Computed values

| Crystal | Space group | Case | Theory | Remark | Result |
|---|---|---|---|---|---|
| loss of one CH₃CH(CH₃)O ligand from adsorbed Ti(CH₃CH(CH₃)O)4 to give adsorbed Ti(CH₃CH(CH₃)O)3 and adsorbed CH₃CH(CH₃)O on Si-terminated TiSi₂(111) in the C54 structure, carrying 4.4 I per nm² | - | A = 1.82 nm² | harmonic transition-state theory on RPBE//rev-vdW-DF2 | the surface itself rearranges; the layer rearranges into a higher form than its reference, and a lower one may exist; only an estimate, as no saddle converged; may be too fast, as any rise to the separated fragments isn't counted; the reactant is unbound in this method, so this means little | log10 of the forward rate constant in s⁻¹ at 200 °C -24.0; log10 of the forward rate constant in s⁻¹ at 300 °C -18.2; log10 of the forward rate constant in s⁻¹ at 400 °C -14.2 |
| 4H-silicon carbide | P6₃mc, no. 186 | vanadium substituting for Si complexed with a C vacancy, in the hh configuration (C on h, Si on h), M = 1 μB (q = +2) and 2 μB (q = +1), metastable structure at q = +2 | HSE | - | mass-weighted structural difference ΔQ = (Σ m_i ΔR_i²)^½ between charge states +2 and +1 0.97 amu^½ Å; largest atomic displacement between the +2 and +1 charge states 0.10 Å |
| O-transfer step from adsorbed PFO to the Pt(111) surface, PFO* → PF* + O* | - | - | harmonic transition-state theory on optB88-vdW//rev-vdW-DF2 | the same calculation in rev-vdW-DF2 missed its lab check on barriers | log10 of the forward rate constant in s⁻¹ at 200 °C -7.9; log10 of the forward rate constant in s⁻¹ at 300 °C -4.3; log10 of the forward rate constant in s⁻¹ at 400 °C -1.7; log10(k_rev/s⁻¹) at 300 °C, per site at unit coverages 2.5 |
| reaction Zr(CH3)2(Cp)* → Zr(CH3)(Cp)* + CH3* on Si-terminated ZrSi2(021) (axes c < a < b) | - | - | optB88-vdW//rev-vdW-DF2 | this method puts whole depositions too far uphill | Δ_rE for separately adsorbed species -1.07 eV |
| OH-terminated Si(111) (one OH per top-layer Si) | - | etch step (*Si)3Si(OH) + HF(g) + H2O(g) → (*Si)3SiF + H2O(g) + H2O(g) (HF replacing OH, with H2O as the proton's relay), in-plane cell area of 1.15 nm² | HSE06-D3(BJ)//r2SCAN+rVV10 | not checked against measurements | total adsorption energy of the two co-adsorbed reactants (negative for exothermic adsorption) -1.63 eV; net energy change from isolated reactants to isolated products -0.26 eV; adsorbed product complex energy with respect to the isolated reactants -1.38 eV; total desorption energy of the two gaseous products 1.12 eV |
| solid Cr(C8H13O3)3 (C8H13O3 has SMILES CC([O-])=CC(=O)OC(C)(C)C) | - | molecular crystal, P21/c symmetry, primitive-cell Z = 4, hypothetical structure with the Fe analogue as template | r2SCAN-D4//rev-vdW-DF2 | the same calculation in rev-vdW-DF2 missed its lab check on differences between like compounds | static energy of sublimation ΔE_sub, phonons and molecular vibrations excluded 144.6 kJ/mol; sublimation enthalpy at 298 K, estimated as the static lattice energy magnitude minus 2RT 139.7 kJ/mol; van der Waals (D4) contribution to the static-lattice sublimation energy 105.9 kJ/mol |
| atomic H adsorbed on Si-terminated tetragonal WSi2(112) precovered with 7.2 O per nm² | - | 1.24 nm² cell | rev-vdW-DF2 | the surface itself rearranges; the layer rearranges into a lower form than its reference; the search may have missed a lower arrangement of the layer; may include a further rebuilding of the surface | sum of net atomic Bader charges over the adsorbate -0.60 e; change in work function due to adsorption 0.11 eV; highest harmonic vibrational frequency of the adsorbate 2071 cm⁻¹ |
| hexagonal lanthanum oxide | P3̄m1, no. 164 | Ge_La-N_O complex, charge +3, spin 1/2, on the O site with 4 La at a mean 2.39 Å, about C1 symmetry, nucleus: La with 7 O at 2.39 to 2.75 Å, 5.37 Å from the atom with the most spin | HSE | - | net spin within the atom's Voronoi cell 0.001 electrons; p contribution to the site's PAW-sphere spin magnetisation 0.001 electrons |
| heavily Zn-doped GaAlAs₂ (P-4m2) with 6.25% substitution on the Al sublattice (6.8×10²⁰ cm⁻³) | - | periodically doped ordered alloy, neutral impurities, r2SCAN cell parameters from before doping, excluding SOC | HSE06 on r2SCAN geometries | not checked against measurements | carrier group velocity at the Fermi surface divided by that of the pristine host band, corrected for the array's zone folding 1; spectral weight of the unfolded band at the Fermi surface 93 %; Zn-derived fraction of the band at the Fermi level E_F 2.3 %; projected weight of the undoped band on the atom to be replaced, at the Fermi surface 0.5 % |
| α-Al2O3 | R-3c | C on Al's site next to Hf on Al's site, charge +1, spin 1/2, about C3 symmetry, nucleus: Al with 6 O at 1.82 to 2.14 Å, 3.19 Å from the atom with the most spin, mean of 3 alike | DD-PBE0 on HSE06 geometries | this charge is never the stable one; the isotropic part lacks core polarization | ²⁷Al isotropic hyperfine coupling constant 11.2 MHz; axial part b of the aluminum-27 hyperfine interaction (A∥ = A_iso + 2b) 1.33 MHz |
| one Pb atom on free-standing monolayer 1H-MoSe2 with a vacancy of one Mo and three of its Se neighbours (cut from the upper face) | - | - | RPBE on r2SCAN+rVV10 geometries | the same calculation in r2SCAN+rVV10 missed its lab check | binding energy at the most stable site, relative to the free atom (positive = bound) 2.21 eV; energy at the top of the pass-through barrier, relative to the atom far from the sheet -1.26 eV; lowest-energy-site energy with respect to an adatom on the pristine monolayer -1.66 eV; energy relative to an adatom on the pristine sheet at the transition state for passing through -0.71 eV |
| HZO (HfZrO₄) | Pc, no. 7 | Cr_Hf center, polar orthorhombic phase, Hf and Zr in alternate (001) planes, charge -2, spin 2, about C1 symmetry, nucleus: Zr with 7 O at 2.05 to 2.24 Å, 3.39 Å from the atom with the most spin | PBEsol on HSE06 geometries | - | net spin within the atom's Voronoi cell 0.009 electrons |